DFT results

Formula; Space group; Theory; Result
tetragonal LaNbSn; P4/nmm, No. 129; r2SCAN; "La 5d partial density of states at the Fermi level per eV per La atom 0.43; La 4f partial density of states at the Fermi level per eV per La atom 0.045; Nb 4d partial density of states at the Fermi level per eV per Nb atom 0.58; Sn 5s partial density of states at the Fermi level per eV per Sn atom 0.004; Sn 5p partial density of states at the Fermi level per eV per Sn atom 0.18"
monoclinic Y6AuTe3S2; C2/m, No. 12; r²SCAN+rVV10; "Y 4d partial density of states at the Fermi level per eV per Y atom 0.60; Au 5d partial density of states at the Fermi level per eV per Au atom 0.074; Te 5s partial density of states at the Fermi level per eV per Te atom 0.006; Te 5p partial density of states at the Fermi level per eV per Te atom 0.096; S 3p partial density of states at the Fermi level per eV per S atom 0.046"
tetragonal Ni2VGa; I4/mmm, No. 139; r2SCAN; "Ni 3d partial density of states at the Fermi level per eV per Ni atom 0.51; V 3d partial density of states at the Fermi level per eV per V atom 0.89; Ga 4s partial density of states at the Fermi level per eV per Ga atom 0.009; Ga 4p partial density of states at the Fermi level per eV per Ga atom 0.15"
orthorhombic Ti6VRh5; Immm, No. 71; r2SCAN; "Ti 3d partial density of states at the Fermi level per eV per Ti atom 0.68; V 3d partial density of states at the Fermi level per eV per V atom 0.49; Rh 4d partial density of states at the Fermi level per eV per Rh atom 0.47"
Ba4InO; I41/a; r2SCAN; "Ba 5d partial density of states at the Fermi level per eV per Ba atom 0.61; In 5s partial density of states at the Fermi level per eV per In atom 0.020; In 5p partial density of states at the Fermi level per eV per In atom 0.91; O 2p partial density of states at the Fermi level per eV per O atom 0.049"
monoclinic La2CuAl; P21/m, No. 11; r2SCAN; "La 5d partial density of states at the Fermi level per eV per La atom 0.64; La 4f partial density of states at the Fermi level per eV per La atom 0.065; Cu 3d partial density of states at the Fermi level per eV per Cu atom 0.060; Al 3p partial density of states at the Fermi level per eV per Al atom 0.33"
triclinic NiRh2Cu6; P-1, No. 2; r2SCAN; "Ni 3d partial density of states at the Fermi level per eV per Ni atom 0.85; Rh 4d partial density of states at the Fermi level per eV per Rh atom 1.25; Cu 3d partial density of states at the Fermi level per eV per Cu atom 0.16"
Co6Al19; C2/m; r2SCAN; "Co 3d partial density of states at the Fermi level per eV per Co atom 0.45; Al 3p partial density of states at the Fermi level per eV per Al atom 0.16"
monoclinic La3Pd4Zn4; C2/m, No. 12; r2SCAN; "La 5d partial density of states at the Fermi level per eV per La atom 1.07; La 4f partial density of states at the Fermi level per eV per La atom 0.12; Pd 4d partial density of states at the Fermi level per eV per Pd atom 0.14; Zn 3d partial density of states at the Fermi level per eV per Zn atom 0.009"
Y4Sb2AsS; P2/m; r²SCAN+rVV10; "Y 4d partial density of states at the Fermi level per eV per Y atom 0.37; Sb 5s partial density of states at the Fermi level per eV per Sb atom 0.002; Sb 5p partial density of states at the Fermi level per eV per Sb atom 0.089; As 4s partial density of states at the Fermi level per eV per As atom 0.003; As 4p partial density of states at the Fermi level per eV per As atom 0.062; S 3p partial density of states at the Fermi level per eV per S atom 0.043"
orthorhombic BaIr2Zn5; Immm, No. 71; r2SCAN; "Ba 5d partial density of states at the Fermi level per eV per Ba atom 0.59; Ir 5d partial density of states at the Fermi level per eV per Ir atom 0.48; Zn 3d partial density of states at the Fermi level per eV per Zn atom 0.012"
Mg4Pd2Pt; R-3m; r2SCAN; "Pd 4d partial density of states at the Fermi level per eV per Pd atom 0.12; Pt 5d partial density of states at the Fermi level per eV per Pt atom 0.20"